Calculations on a substitutional S atom neighboring a H interstitial defect (S_C–H_i) in cubic diamond (C) (charge -1, atom: C with 3 C at 1.45 to 1.54 Å and 1 S at 1.71 Å, 1.7 Å from the defect) with r2SCAN ΔSCF (remark: such values missed their lab check; one k-point can split like atoms by about 0.3 eV) yield a change in carbon 1s binding energy from its perfect-crystal value of -2.32 eV, an initial-state term of ΔE_B(C 1s) (defective minus perfect crystal) of -1.72 eV and a final-state contribution to the C 1s core-level shift relative to the perfect crystal of -0.60 eV.
Calculations on a single Pt impurity atom in fluorosilicate glass (FSG) (SiOF) with 7% F (in charge state +2, E_F = (E_VBM + E_CBM)/2, averaged over the most favourable site per cell) with DD-PBE0 on r2SCAN geometries (remark: not checked against measurements; the glass is a bond-switching model) yield a solution energy relative to a free platinum atom of 0.71 eV.
Calculations on a Hf dopant on an Al site neighboring a N dopant on an O site (Hf_Al–N_O) in sapphire (Al2O3) (charge -1, spin 1/2, about C1 symmetry, nucleus: Hf with 1 N at 2.05 Å and 5 O at 2.06 to 2.21 Å, part of the defect and with the most spin) with DD-PBE0 on HSE06 geometries (remark: hardly checked against measurements for such a metal; the orbital term is left out, and may be large; the isotropic part lacks core polarization) yield an A_iso(¹⁷⁷Hf) of -79.9 MHz and an axial part (A∥ − A_iso)/2 of the ¹⁷⁷Hf hyperfine tensor of -19.5 MHz.
With RPBE//rev-vdW-DF2, we obtain for the reaction Al(CH3CH(CH2)CH3)* + H* → Al* + CH3CH(CH3)CH3* on Al/Cu-terminated η2-CuAl(001) (axes b < c < a) (remark: a lower minimum lies just before the saddle) an energy barrier measured from the isolated adsorbed reactants of 1.36 eV.
With DFT-r2SCAN, we obtain for an ordered alloy with Sn on 1 of 8 Al sites in AlN [P63mc] (wurtzite structure, neutral Al7SnN8 cell of symmetry Cm, in tension along [0001], other stresses relaxed) (remark: the cell distorts with no load, and only one orientation of that was followed) a [-12-10] lateral strain at a longitudinal tensile strain of 11.9% of -1.1 % and a [-12-10] lateral strain at a longitudinal tensile strain of 12.5% of -1.1 %.
With ωB97M-V//r2SCAN+rVV10, we obtain for the reaction Cu* + Br* + 2 NH3(g) → Cu vacancy + CuBr(NH3)2(g) at a top Cu atom (originally bonded to 3 Br) on CuBr(110) surface (cell area 1.78 nm²) (remark: not checked against measurements; the whole slab distorted, so it may not be the real surface) a net reaction energy per atom removed of 0.79 eV.
Calculations on vacancy-mediated migration of W in TiAl3 [I4/mmm] (starting from an W_Al–V_Al pair, whose minimum-energy arrangement puts W on the Ti sublattice) with DFT-r2SCAN (remark: not checked against measurements; a lower, disordered structure isn't counted; the host rearranges differently round the pair and the lone vacancy) yield a solute–vacancy binding enthalpy at 0 K (positive when the pair is bound) of 0.64 eV.
Calculations on a Ga atom (in CH2Ga; bonded to C, and to 3 O of the surface) of the adsorbed product of the step O-GaMe2* → O-Ga(CH2)* + CH4 (earlier: GaMe3 binds at O-H and loses Me as CH4) on (010)-oriented β-Ga2O3 with a hydroxylated surface (terminal OH: 5.8 × 10¹⁴ cm⁻², bridging OH: 5.8 × 10¹⁴ cm⁻²) (adsorbed at a surface density of 0.73 × 10¹⁴ per cm²) with r2SCAN ΔSCF on r2SCAN+rVV10 geometries (remark: not checked against measurements; the product may have lower forms) yield a ΔBE(Ga 2p3/2) relative to Ga bonded to 3 C in GaMe3(g) of -0.31 eV, a ΔE_IS(Ga 2p3/2) relative to Ga bonded to 3 C in gaseous GaMe3 of 0.56 eV and a final-state term of the Ga 2p3/2 CLS (total minus initial-state part) relative to Ga bonded to 3 C in gaseous GaMe3 of -0.87 eV.
With DFT-r2SCAN, we obtain for a C dopant on an O site neighboring an Y dopant on a Zr site (C_O–Y_Zr) in ordered Hf0.5Zr0.5O2 [Pc] (polar orthorhombic phase, Hf and Zr in alternate (001) planes, charge -1, at a 4-fold site of O, C1 symmetry, atom: the defect's C, with 1 O, 2 Hf, 1 Zr and 1 Y as neighbours) a largest principal self-force constant with all other atoms frozen of 28.7 eV/Å², an on-site force constant along the intermediate principal axis (all other atoms fixed) of 15.1 eV/Å² and an on-site force constant along the softest direction (all other atoms fixed) of 12.6 eV/Å².
With RPBE on r2SCAN geometries, we obtain for vacancy-mediated migration of Sn in IrSi [Pnma] (at a Si lattice site with a paired Si vacancy, cell axes ordered b < a < c) (remark: the same calculation in r2SCAN missed its lab check; an upper bound) an activation energy of diffusion at a fixed vacancy concentration of 0.98 eV.
Calculations on interstitial hafnium atom at a 90° Shockley partial dislocation in Si [Fd-3m] (Burgers vector 1/6⟨112⟩, line along ⟨110⟩, glide plane (111), core structure: glide set, with the single-period reconstruction, one defect per 15.4 Å of line) with DFT-r2SCAN (remark: not checked against measurements) yield a charge transition level ε(+2/+1) at the dislocation core, relative to the bulk VBM of 0.13 eV, a charge transition level ε(+1/0) at the dislocation core, relative to the bulk VBM of 0.36 eV, a charge transition level ε(+1/0) in the bulk, relative to the VBM of 0.63 eV and a charge transition level ε(0/-1) in the bulk, relative to the VBM of 0.72 eV.
Calculations on an O atom (bonded to 2 In and 2 Zn; 2.55 Å from the defect) at an O vacancy with one H 2.1 Å away (charge -1; as H on metal; the missing O was bonded to 2 In and 2 Zn; the metals nearest to the vacant site are In at 1.4 Å, Zn at 2.2 Å, Zn at 2.6 Å, Zn at 2.7 Å and In at 2.7 Å) in amorphous oxide with a metal composition of In:Ga:Zn = 5:1:6 with DFT-r2SCAN (remark: not checked against measurements; a learned potential made the glass; the structure isn't a minimum in HSE06; it may ionize in a larger cell; metals trap two of the electrons, and in HSE06 such forms are almost never as stable as charge +1; without the cell's charged background, about 0.2 eV higher per unit of positive charge; with the core hole its sign may differ) yield an O 1s BE shift (initial state only) vs. mean O BE of the defect-free film of 0.04 eV and an initial-state oxygen 1s core-electron binding energy minus that of the same atom without the defect of 0.00 eV.
Calculations on the reaction Si-O + CH3OH → Si-OCH3 + H-O of one molecule with one Si-O bond in amorphous HfSiO4 (at one 1.59 Å bond picked for a low product, with the attacked Si bonded to 4 O, and the leaving O to 1 Si and 1 Hf at an angle of 103° to the bond, with the molecule beside it, before it reacts) with r2SCAN+rVV10 (remark: a learned potential made the glass; other bonds change too) yield a net charge on the attacked Si by Bader partitioning of 3.22 e, a Bader effective charge of the departing O atom of -1.47 e, a QTAIM charge of the molecule's O atom of -1.23 e and a net atomic charge of the transferred H from Bader analysis of 0.65 e.
Calculations on Ir on In's site in zinc-blende InP [F-43m] (in its lowest form at each charge) with DD-r2SCAN (remark: the spin is unsure) yield a (+1/0) CTL above the VBM of 0.72 eV, a pressure dependence of the (+1/0) level above E_V, d(E_T − E_V)/dP of -8 meV/GPa and a d(E_C − E_T)/dp, +1/0 level of 96 meV/GPa.
Calculations on an adsorbed Cl monomer on ML 1T-HfS2 with HSE06//r2SCAN+rVV10 (remark: the same calculation in r2SCAN+rVV10 missed its lab check on barriers) yield a ΔE_hop, easy direction of 0.205 eV.
Calculations on the polar Pca2₁ phase of Hf0.5Zr0.5O2 with 12.5 cat.% Ti (coherent with the (111) plane of the polar phase at -2% biaxial strain, in its own most stable orientation, one SQS supercell (Hf14Zr14Ti4O64)) with HSE06 on r2SCAN+rVV10 geometries (remark: not checked against measurements) yield an offset of the highest occupied level from that of the polar Pca2_1 film, aligned at the anions of 0.00 eV and a CBM position referenced to the CBM of the polar Pca21 film, using anion alignment of 0.00 eV.
Calculations on a Re dopant on a Ti site (Re_Ti) in rutile (TiO2) (total spin moment of 2 μB in the +1 charge state and 3 μB in the 0 charge state, with a metastable structure in the +1 charge state) with DFT-r2SCAN (remark: depends on the cell's size; such energies were too low in their lab check) yield a vertical optical ionization energy, electron to the conduction band, initial charge state 0 of 1.14 eV.
With r2SCAN+rVV10, we obtain for planar-constrained hexagonal h-GaN with 8.33% of the cations replaced by Mg and 8.33% by Zr (in-plane lattice fixed to that of wurtzite (0001) at 0% biaxial strain, one Ga40Mg4Zr4N48 special quasirandom structure) (remark: not checked against measurements) an energy referenced to the wurtzite film of 433.9 meV per formula unit.
With DFT-r2SCAN, we obtain for an O vacancy with added NH near the interface of amorphous Al2O3 on ZnO(11-20) (0.5 angstroms inside the Al2O3 (amorphous) from interface 1) (remark: one site in one model; a lower structure may be missing; not checked against measurements) a passivation reaction energy (exothermic negative), exchanging atoms with N2 and H2 gas molecules, Fermi level at mid-gap of ZnO of 1.06 eV and a passivation reaction energy (negative if exothermic) from NH3, releasing H2 (Fermi level at mid-gap of ZnO) of 2.05 eV.
Calculations on the reaction Si-Si + HBr → Si-Br + H-Si of one molecule with one Si-Si bond in amorphous SiOₓ with x = 1.75 (modelled as Si40O70) (at one 2.32 Å bond picked as typical, with the attacked Si bonded to 3 O and 1 Si, and the leaving Si to 2 O and 2 Si at angles of 106°, 106° and 117° to the bond) with r2SCAN+rVV10 (remark: the glass is a bond-switching model; other bonds change too) yield a ΔE_ZPE at the TS (vs. free gas + empty glass) of 0.03 eV and a reaction-energy zero-point correction ΔZPE (free gas and pristine glass as reference) of 0.10 eV.
With detailed balance with unit sticking on RPBE//rev-vdW-DF2, we obtain for AlH(CH3)Cl on the θ-CuAl2(101) surface terminated by Al and Cu (remark: the same calculation in rev-vdW-DF2 missed its lab check on binding energies) a log10 of the desorption rate constant in s⁻¹ at 200 °C of 9.9, a log10 of the desorption rate constant in s⁻¹ at 300 °C of 11.1 and a log10 of the desorption rate constant in s⁻¹ at 400 °C of 12.0.
With DFT-r2SCAN, we obtain for a Li interstitial defect (Li_i) in TaN [P-62m] a partial charge on lithium from Bader analysis of 0.76 e, a magnetic moment on the Li atom of 0 μB, a relaxation volume ΔV_rel of 7.1 Å3, a closest Li-N contact of 1.63 Å and a closest Li-Ta contact of 1.96 Å.
With rev-vdW-DF2, we obtain for atomic I adsorbed on Al-terminated γ-TiAl(110) precovered with 17.5 Al per nm² (A = 1.37 nm²) a d_min(I–Al), adsorbate I to surface Al of 2.75 Å.
With PBEsol ΔSCF on r2SCAN geometries, we obtain for an As dopant on a N site neighboring a B dopant on a Ga site (As_N–B_Ga) in wurtzite GaN [P6_3mc] (charge +2, atom: N with 1 B at 1.55 Å, 1 As at 2.10 Å and 2 Ga at 2.11 to 2.12 Å, 1.6 Å from the defect) (remark: such values missed their lab check) a change in nitrogen 1s binding energy from its perfect-crystal value of 1.60 eV.